DFT results

HSE06 run on C11b Cr2Al (space group I4/mmm), Na substituting for Cr, 1 in 18 finished: ΔE_sub = 3.17 eV
r²SCAN run on monoclinic YScIn2N4 (space group P21/m, No. 11), La replacing Y (La_Y), 1 out of 4 finished: ΔE_sub = 1.46 eV
r²SCAN run on NiAs-type AlP, Ge replacing P (Ge_P), 1 out of 24 finished: ΔE_sub = 1.87 eV
PBEsol run on orthorhombic Hf5Ga2Sb (space group Fmmm, No. 69), As replacing Sb (As_Sb), 1 out of 4 finished: ΔE_sub = -0.54 eV
r²SCAN run on cubic PtZn3 (space group Pm-3m, No. 221), Mn replacing Pt (Mn_Pt), 1 out of 8 finished: ΔE_sub = 1.25 eV
r²SCAN run on tetragonal Hf4Pd (space group I4/mmm, No. 139), Zr replacing Hf (Zr_Hf) (13-fold site), 1 out of 20 finished: ΔE_sub = 0.04 eV
mBEEF run on wolframite-type MgWO4 (space group P2/c, No. 13), Si replacing W (Si_W), 1 out of 4 (remark: doubtful: it includes the strain energy of another functional's geometry) finished: ΔE_sub = 3.08 eV
r²SCAN run on chalcopyrite CuGaS2 (space group I-42d), I substituting for S, 1 in 16 finished: ΔE_sub = 2.74 eV
PBEsol run on Ti2CSi MAX phase, Bi replacing Si (Bi_Si), 1 out of 8 finished: ΔE_sub = 1.41 eV
PET-OMat-S (machine-learned potential) run on tetragonal MgMnAu2 (space group P4/mmm, No. 123), Re replacing Mn (Re_Mn), 1 out of 8 finished: ΔE_sub = 2.49 eV
LDA run on trigonal Ag3In4Sn (space group P3m1, No. 156), Cd replacing In (Cd_In) (next to 3 Ag and 9 In), 1 out of 16 (remark: doubtful: it includes the strain energy of another functional's geometry) finished: ΔE_sub = -0.04 eV
HSE06 run on Pb4SnSTe4 (space group Cm), As substituting for Te (site 4 of 4), 1 in 12 (remark: doubtful: it includes the strain energy of another functional's geometry) finished: ΔE_sub = 1.09 eV